Calculated properties

compound	space group	experiment	functional	result
Sn2GeAs2	R-3m	-	optB86b-vdW	crystallographic density Dx 6.41 g/cm3; energy relative to competing phases 69 meV atom⁻¹; density of states at the Fermi level 0.31 per eV per atom
YB	P63/mmc, #194	-	LDA	crystallographic density Dx 5.12 g/cm3; energy relative to competing phases 18 meV atom⁻¹; density of states at the Fermi level 0.81 per eV per atom
Zr2TiS3Cl3	P21/m, #11	-	r2SCAN+rVV10	crystallographic density Dx 3.55 g/cm3; energy relative to competing phases 92 meV atom⁻¹; E_coh 5.20 eV per atom
RuSn2	Cmce	-	r²SCAN	crystallographic density Dx 9.01 g/cm3; energy relative to competing phases 115 meV atom⁻¹; E_coh 4.32 eV per atom; density of states at the Fermi level 0.13 per eV per atom
Al2O3	Cmc21	Al2O3 (rhombohedral, R-3c): cohesive energy 6.38 eV per atom (atomization enthalpy at 298 K, thermochemical cycle); Al2O3 (α, R-3c): density 3.97 g/cm³ (theoretical density)	r²SCAN	crystallographic density Dx 2.58 g/cm3; energy relative to competing phases 98 meV atom⁻¹; E_coh 6.35 eV per atom
AlB2-type MnB2	P6/mmm	density 5.3 g/cm³	r²SCAN	crystallographic density Dx 5.37 g/cm3; energy relative to competing phases -1 meV atom⁻¹; E_coh 5.52 eV per atom; density of states at the Fermi level 0.08 per eV per atom
CsCu2AsO4	I-42d, #122	-	r2SCAN+U	crystallographic density Dx 4.25 g/cm3; energy relative to competing phases 83 meV atom⁻¹
CrB4O6N	P63mc, #186	-	r2SCAN+U	crystallographic density Dx 3.61 g/cm3; energy relative to competing phases 9 meV atom⁻¹
Y3Se4	C2/m, #12	-	r2SCAN+rVV10	crystallographic density Dx 5.14 g/cm3; energy relative to competing phases -6 meV atom⁻¹; E_coh 5.59 eV per atom; density of states at the Fermi level 0.27 per eV per atom
PaBeCSb	P4/nmm, #129	-	r²SCAN	crystallographic density Dx 8.31 g/cm3; energy relative to competing phases 160 meV atom⁻¹; E_coh 5.38 eV per atom
TiNb3O6	P6322, #182	-	r²SCAN	crystallographic density Dx 6.08 g/cm3; energy relative to competing phases 65 meV atom⁻¹; E_coh 6.81 eV per atom
Mg2HfTi2C2O3	R-3m, #166	-	r²SCAN	crystallographic density Dx 6.34 g/cm3; energy relative to competing phases 64 meV atom⁻¹; E_coh 6.43 eV per atom; density of states at the Fermi level 0.19 per eV per atom
ordered W0.125Mo0.875O3	R3, #146	-	r2SCAN+U	crystallographic density Dx 4.79 g/cm3; energy relative to competing phases 15 meV atom⁻¹
NaGaSb2	P-421m, #113	-	r2SCAN+rVV10	crystallographic density Dx 4.33 g/cm3; E_coh 2.70 eV per atom
LuPd2Ag2	Cmmm, #65	-	GGA-PBEsol	crystallographic density Dx 11.92 g/cm3; energy relative to competing phases 4 meV atom⁻¹; density of states at the Fermi level 0.16 per eV per atom
CuTiO3	P21/c	-	r2SCAN+U	crystallographic density Dx 5.17 g/cm3
Ag2Sc4O7	P63/mmc, #194	-	r2SCAN+rVV10	crystallographic density Dx 4.87 g/cm3; E_coh 6.30 eV per atom
B2 MgRh	-	-	r²SCAN	crystallographic density Dx 7.16 g/cm3; energy relative to competing phases -59 meV atom⁻¹; E_coh 4.04 eV per atom; density of states at the Fermi level 0.45 per eV per atom
K5CuO2(O2)	Cc	-	r2SCAN+U	crystallographic density Dx 2.77 g/cm3; energy relative to competing phases 67 meV atom⁻¹
WRe	P42/mmc, #131	-	r²SCAN	crystallographic density Dx 19.89 g/cm3; E_coh 7.69 eV per atom; density of states at the Fermi level 0.844 per eV per atom
K5MnZrNbO5F6	P-421m, #113	-	r2SCAN+U+rVV10	crystallographic density Dx 3.60 g/cm3; energy relative to competing phases 28 meV atom⁻¹
SrRh4B4	Cmmm, #65	-	GGA-PBEsol	crystallographic density Dx 7.43 g/cm3; energy relative to competing phases 165 meV atom⁻¹; density of states at the Fermi level 0.30 per eV per atom
BaPrCuS3	Pnma	-	r2SCAN+rVV10	crystallographic density Dx 4.97 g/cm3
MoO3-II	-	MoO3 (Pnma): density 4.696 g/cm³ (299 K)	r2SCAN+U	crystallographic density Dx 4.61 g/cm3; energy relative to competing phases 29 meV atom⁻¹
LiCa7Lu2BiS4F16	I4mm, #107	-	r2SCAN+rVV10	crystallographic density Dx 4.68 g/cm3; energy relative to competing phases 31 meV atom⁻¹; E_coh 5.40 eV per atom
Ti3O5	Cmcm	Ti3O5 (C2/m): density 4.21 g/cm³ (298 K)	r²SCAN	crystallographic density Dx 4.02 g/cm3; energy relative to competing phases 5 meV atom⁻¹; density of states at the Fermi level 0.33 per eV per atom
MgSb2Se4	Pnma, #62	-	r²SCAN	crystallographic density Dx 5.16 g/cm3; energy relative to competing phases 17 meV atom⁻¹; E_coh 3.03 eV per atom
HfTa2Cu	P4/nmm	-	r²SCAN	crystallographic density Dx 14.42 g/cm3; E_coh 6.58 eV per atom; density of states at the Fermi level 0.966 per eV per atom
CaAl2Ge2As2	R-3m	-	r2SCAN+rVV10	crystallographic density Dx 4.06 g/cm3; E_coh 4.04 eV per atom
MgAs2Te4	R-3m, #166	-	vdW-DF-cx	crystallographic density Dx 5.85 g/cm3; energy relative to competing phases 36 meV atom⁻¹
Li3Zr2NbIrPt2Ga3	Imm2, #44	-	r²SCAN	crystallographic density Dx 9.87 g/cm3; energy relative to competing phases 14 meV atom⁻¹; E_coh 4.95 eV per atom
PtInGa	F-43m, #216	-	r²SCAN	crystallographic density Dx 10.62 g/cm3; energy relative to competing phases 56 meV atom⁻¹; E_coh 4.20 eV per atom; density of states at the Fermi level 0.37 per eV per atom